* BaMgZn₂Ga₂ in P3̄m1, #164, (112̄0) face, d_slab = 8.8 Å: HSE06 density of states within about 0.2 eV of the Fermi level 0.449 states/eV per atom
* MoSi₂ (moly disilicide), film with its surfaces parallel to the (101) planes, ca. 12 Å thick, outermost silicon exchanged for germanium: r2SCAN density of states within about 0.2 eV of the Fermi level 0.459 states/eV per atom
* CaMg₅La₂ in I4/mmm, #139, (100) face, d_slab = 9.9 Å: PBEsol (remark: doubtful: the cells may differ in a second way, such as a distortion that only some of them made, so their differences needn't come from the stated change) density of states within about 0.2 eV of the Fermi level 0.974 states/eV per atom
* LaIrRhSnP in P4/nmm, #129, (100) face, d_slab = 6.2 Å: vdW-DF2 density of states within about 0.2 eV of the Fermi level 0.657 states/eV per atom
* CaLa2Pt2PdSn3 in Amm2, (010) surface, 13.1 Å film: PBEsol density of states within about 0.2 eV of the Fermi level 0.497 states/eV per atom
* YPt2Si in Pnma, (100) surface, 7.3 Å film: r2SCAN density of states within about 0.2 eV of the Fermi level 0.673 states/eV per atom
* Ir2In3, (0001) film, about 11 Å thick: LDA density of states within about 0.2 eV of the Fermi level 0.552 states/eV per atom
* Sr₂PtIn₆ in P3̄m1, #164, (101̄0) face, d_slab = 11.4 Å: HSE06 (remark: doubtful) density of states within about 0.2 eV of the Fermi level 0.385 states/eV per atom